1. platinum cobaltate delafossite: LAK (remark: not checked against measurements) ballistic conductance per unit area across the (0001) plane 0.0103 ×10¹⁵ S/m², ballistic conductance per unit area across the (10-10) plane 0.406 ×10¹⁵ S/m², ballistic conductance per unit area across the (11-20) plane 0.443 ×10¹⁵ S/m², ballistic conductance per unit area across the (10-11) plane 0.402 ×10¹⁵ S/m², average Sharvin conductance per unit area over all plane orientations 0.335 ×10¹⁵ S/m²
2. ZrPtGa in P-62m: DFT (r2SCAN) (remark: not checked against measurements; the lattice has imaginary phonons at 295 K in one or more functionals) ballistic conductance per unit area across the (0001) plane 0.528 ×10¹⁵ S/m², ballistic conductance per unit area across the (10-10) plane 0.0660 ×10¹⁵ S/m², ballistic conductance per unit area across the (11-20) plane 0.0655 ×10¹⁵ S/m², ballistic conductance per unit area across the (10-11) plane 0.456 ×10¹⁵ S/m², average Sharvin conductance per unit area over all plane orientations 0.270 ×10¹⁵ S/m²
3. CaCuSn in Imm2, r2SCAN-optimized geometry with lattice parameters a < c < b: DFT (PBEsol) ballistic conductance per unit area across the (001) plane 0.216 ×10¹⁵ S/m², ballistic conductance per unit area across the (100) plane 0.386 ×10¹⁵ S/m², ballistic conductance per unit area across the (010) plane 0.224 ×10¹⁵ S/m², ballistic conductance per unit area across the (110) plane 0.380 ×10¹⁵ S/m², ballistic conductance per unit area across the (101) plane 0.351 ×10¹⁵ S/m², ballistic conductance per unit area across the (011) plane 0.220 ×10¹⁵ S/m²
4. ReCoB in Pnma: DFT (r2SCAN) (remark: not checked against measurements; the lattice has imaginary phonons at 295 K in one or more functionals) ballistic conductance per unit area across the (001) plane 0.497 ×10¹⁵ S/m², ballistic conductance per unit area across the (100) plane 0.393 ×10¹⁵ S/m², ballistic conductance per unit area across the (010) plane 0.755 ×10¹⁵ S/m², ballistic conductance per unit area across the (110) plane 0.682 ×10¹⁵ S/m², ballistic conductance per unit area across the (101) plane 0.442 ×10¹⁵ S/m², ballistic conductance per unit area across the (011) plane 0.704 ×10¹⁵ S/m²